Within optB86b-vdW, Ge$_{3}$Te$_{4}$ [R$\bar{3}$m, rhombohedral] is found to have an atomic volume of 27 Å³/atom.